At the DFT-r2SCAN level, Hf6In2N [Fm-3m, no. 225] shows a mean specific surface energy of the Wulff polyhedron of 1.68 J/m², an area fraction of the dominant facet family in the Wulff shape of 62 %, an equilibrium morphology flatness of 1, a degree of elongation of the equilibrium particle shape of 1, a Wulff crystal sphericity of 0.93 and a 5 nm particle formation energy of -0.282 eV atom⁻¹.

At the DFT-r2SCAN level, CaMg2F6 [P-31m, no. 162] shows a mean specific surface energy of the Wulff polyhedron of 0.68 J/m², an equilibrium morphology flatness of 1.11, a degree of elongation of the equilibrium particle shape of 1, a Wulff crystal sphericity of 0.91 and a 5 nm particle formation energy of -3.877 eV atom⁻¹.